Calculated properties

When gaseous CuHCl (name: chlorohydridocopper) is calculated with binary-encounter-Bethe (BEB) theory on G0W0 levels//ωB97X-D3(BJ) (remark: not checked against measurements), the total electron-impact ionization cross section at the peak is 7.22 Å² and the electron energy E_max at peak ionization cross section is 79 eV.
When Si on Hf's site next to a vacancy of O in HfO2 in Pca21 (charge -3, spin 1/2, on the O site with 3 Hf at a mean 2.10 Å, about C1 symmetry, nucleus: O with 1 Si at 1.79 Å and 2 Hf at 2.08 to 2.11 Å, 1.79 Å from the atom with the most spin) is calculated with PBEsol on HSE06 geometries (remark: the electron may be partly the host's own), the isotropic hyperfine parameter a for ¹⁷O is -22.8 MHz, the A_dip(¹⁷O) (A∥ = A_iso + 2A_dip) is -3.21 MHz, the CQ(¹⁷O) is -3.00 MHz and the ∫(ρ↑ − ρ↓) dV over the atom's Voronoi cell is 0.025 electrons.
When the aqueous cleavage of the Ge-O bond of Ge(OH)3-OGe(OH)3 (a cluster model of GeO2) by H3PO4 (2 further explicit waters, etchant at 1 mol/L, associative path) is calculated with ωB97M-V/SMD//B3LYP-D4 (remark: this method missed its lab check), the ΔEel(separated reactants → product complex) is -59.6 kJ mol⁻¹.
We ran r2SCAN+rVV10//rev-vdW-DF2 on the reaction CH3CH(CH3)CH3* → CH3CH(CH2)CH3* + H* on Al-terminated Ni2Al3(10-11) (remark: the same calculation in rev-vdW-DF2 missed its lab check) and found that its barrier height from the adsorbed reactant to the transition state is 1.26 eV and its TS energy vs. gas-phase reactant is 0.87 eV.
We ran r2SCAN+rVV10 on the reaction AsH2C(CH3)3(g) + Cl* → AsHC(CH3)3* + HCl(g) (exchange with a surface group; the molecule's H atom bonds to the surface group's Cl atom, and the rest of the molecule stays on the surface) at a surface Ga atom on otherwise pristine GaP(110) surface (with H bonded to a neighboring P, cell area 1.25 nm²) (remark: its k-points omit Γ, so the gap may be too wide) and found that its slab HOMO energy vs. vacuum before reaction is -6.01 eV, its slab LUMO energy relative to vacuum before the reaction step is -4.10 eV, its vacuum-referenced highest occupied level of the reacted slab once any volatile product has desorbed is -5.27 eV and its position of the reacted slab's lowest empty electronic state relative to E_vac after release of any product gas is -3.69 eV.
When Cl on O's site in amorphous In-Ga oxide (In:Ga = 2:1) (at an O site originally bonded to Ga at 1.87 Å, Ga at 1.89 Å, In at 2.41 Å, In at 2.47 Å) is calculated with DD-PBE0 (remark: a learned potential made the glass; not checked against measurements; one site in one model; includes a lasting rearrangement of the glass), the Fermi level, counted upwards from the conduction band minimum, at which the ion takes two electrons and parts into a neutral O vacancy and a distant ion (charge +1) is 0.49 eV.
We ran r²SCAN on a missing oxygen atom adjacent to substitutional lanthanum on the zirconium site (v_O–La_Zr) in ordered Hf0.5Zr0.5O2 in #7 (O site, CN = 1 Hf + 2 Zr, ⟨d⟩ = 2.11 Å, M = 0 μB (q = -1) and 1 μB (q = -2)) (remark: one charge is never the lowest (negative U); this method missed its lab check) and found that its (1-/2-) CTL above the VBM is 4.39 eV and its (1-/2-) CTL below the CBM is 0.07 eV.
We ran r²SCAN on an O atom (bonded to 3 In and 1 Zn; 3.29 Å from the defect) at interstitial H (charge -1; as H on metal; nearest metals Zn at 1.6 Å, Zn at 1.8 Å, Zn at 3.0 Å, Zn at 3.6 Å and Ga at 3.7 Å) in amorphous 3:1:2 indium-gallium-zinc oxide (remark: such values missed their lab check; a learned potential made the glass; usually not the lowest form at this charge; includes a lasting rearrangement of the glass) and found that its ¹⁷O QCC (C_Q) is -1.33 MHz and its η (EFG) is 0.66.